First-principles data

Calculations on LaGe2 (Cmmm) with r2SCAN meta-GGA yield a DOS(EF) of 0.53 per eV per atom. With r2SCAN meta-GGA, we obtain for the 121Sb Mössbauer spectrum of CaRh3Sb2 (C2/m) an average Mössbauer isomer shift (IS) referenced to InSb of 2.10 mm/s.